Zn3CuPd2Hf3 in P-62m, hexagonal, In_Zn center, doped with 11.1% indium
functional: r2SCAN meta-GGA
length of lattice vector a: 7.181 Å
c-axis lattice parameter: 3.362 Å
average distance from the dopant site to its 4 nearest neighbors: 2.686 Å
relative change in volume per atom: 1.444 %